DFT results

Our DFT code (PBE, five facets) run on Ir3Nb in the L1_2 structure at niobium richness 0.46 finished: γ_avg = 2.76 J/m^2, {100} facet fraction = 14.4 %, dominant-facet area fraction = 58.6 %, spread of the work function Φ = 408 meV
VASP (PBEsol) run on NbMo (B2) at Mo richness 0 finished: γ_avg = 2.38 J/m^2, spread of the work function Φ = 234 meV, average of the surface stress = 2.08 N/m
PBE run on AgMg (B2) at Mg richness 0.27 finished: γ_avg = 0.851 J/m^2
Our DFT code (PBE, five facets) run on compound RuAl (B2) with aluminum richness equal to 1 finished: γ_avg = 1.37 J/m^2, {100} facet fraction = 89.6 %, spread of the work function Φ = 171 meV, average of the surface stress = -1.73 N/m
VASP (PBEsol) run on compound NbRe (B2) with rhenium richness equal to 0.4 finished: γ_avg = 2.84 J/m^2, spread of the work function Φ = 467 meV, average of the surface stress = 2.33 N/m